According to r2SCAN+rVV10, the band of the antisymmetric N-C stretch of CH2 bonded to C and N (mixed with the rock of CH3 bonded to C; 3 modes per cell) at the reacting site after the step O-H* + Hf(NEt2)4 → O-Hf(NEt2)3* + HNEt2 on (101) surface of α-cristobalite SiO2 with 4.9 Q³ silanols/nm² (cell area 1.6 nm²) (remark: such values missed their lab check in r2SCAN+rVV10; the product may have lower forms) has an intensity-weighted mean harmonic frequency of 1149 cm^-1.